First-principles data

Compound  Case  Method  Remark  Shortest Cu–Cu bond [angstrom]  Maximum Cu–Cu bond length [angstrom]  r(Cu_surf–Cl_ads) [angstrom]
pristine copper (111) substrate  surface Cu atom (bonded to 9 Cu, and to Cl of the adsorbate; 0.2 Å above the adsorbate-free surface's top heavy atom; one of 2 alike) beside intact adsorbed ZnCl2, surface coverage 1.14 nm⁻²  r2SCAN+rVV10  at best metastable, as a reacted form is lower  2.53  2.62  2.42